Compound & Symmetry & System & Functional & Mean distance to the nearest neighbour [Å] & Distance between the film's outermost nuclei [Å] & Shortest distance between two atoms [Å] \\
\hline
PtPd2Au & R-3m & (10-10) surface, 8.0 Å film & r2SCAN meta-GGA & 2.717 & 7.347 & 2.626 \\
Ti5Co4Al & P4/mmm & (101) surface plane, 8.5 Å film & GGA-PBEsol & 2.467 & 7.720 & 2.347 \\